Computed values

DFT (r2SCAN) gives Nd8CdS9F8 (space group I4/mmm) a ρ of 5.96 g/cm3. r²SCAN+rVV10 gives Sr2AsI (space group R-3m) a ρ of 4.42 g/cm3, an energy relative to the most stable decomposition products of -57 meV/atom and a cohesion energy of 3.81 eV/atom. DFT (PBE) gives BaLa2In3 (space group P4/mmm) a ρ of 6.27 g/cm3, a cohesion energy of 3.35 eV/atom and a DOS at EF of 0.83 per eV per atom. DFT (r2SCAN) gives Ca3Cu7Al2 (space group R-3m) a ρ of 5.19 g/cm3, an energy relative to the most stable decomposition products of 37 meV/atom, a cohesion energy of 3.58 eV/atom and a DOS at EF of 0.38 per eV per atom. DFT (PBEsol) gives Lu2Cu5Zn2S8 (space group Pm) a ρ of 5.74 g/cm3 and a DOS at EF of 0.15 per eV per atom. DFT (r2SCAN) gives HgInGaS4 (space group I-4) a ρ of 5.02 g/cm3, an energy relative to the most stable decomposition products of 20 meV/atom and a cohesion energy of 3.14 eV/atom. r²SCAN+rVV10 gives TlScSe2 (space group R-3m) a ρ of 6.59 g/cm3, an energy relative to the most stable decomposition products of -63 meV/atom and a cohesion energy of 4.45 eV/atom. DFT (r2SCAN) gives Li2TeO4 (space group C2/c) a ρ of 4.59 g/cm3 and a cohesion energy of 4.07 eV/atom. Experimentally, Li2TeO4 (tetragonal, distorted inverse spinel, P4122) has a density of 4.48 g/cm³ (measured density). r²SCAN+rVV10 gives ScIrBi (space group I4mm) a ρ of 11.16 g/cm3, an energy relative to the most stable decomposition products of 140 meV/atom, a cohesion energy of 5.38 eV/atom and a DOS at EF of 0.26 per eV per atom. r²SCAN+rVV10 predicts that CsRbPtGe (space group R3m) has a ρ of 4.91 g/cm3 and a cohesion energy of 3.19 eV/atom. DFT (LDA) gives La2Ni2GaGe3 (space group Amm2) a ρ of 7.74 g/cm3 and a DOS at EF of 0.48 per eV per atom. DFT (r2SCAN) predicts that Cu2SO4 (space group Fddd) has a ρ of 4.21 g/cm3, an energy relative to the most stable decomposition products of 73 meV/atom and a cohesion energy of 4.13 eV/atom. In the lab, Cu2SO4 (Fddd) shows a density of 3.605 g/cm³. DFT (r2SCAN) predicts that Sr4MgRe2O12 (space group R-3) has a ρ of 6.24 g/cm3 and a cohesion energy of 5.68 eV/atom. DFT (PBE) gives Ba3PbO (space group Imma) (spin polarization neglected) a ρ of 6.28 g/cm3, a cohesion energy of 3.73 eV/atom and a DOS at EF of 0.04 per eV per atom. DFT (r2SCAN) gives HoIrSi (space group Pnma) a ρ of 12.10 g/cm3, an energy relative to the most stable decomposition products of -40 meV/atom and a DOS at EF of 0.33 per eV per atom. DFT (r2SCAN) gives Cs2NbVO6 (space group P21) a ρ of 4.33 g/cm3 and a cohesion energy of 5.59 eV/atom.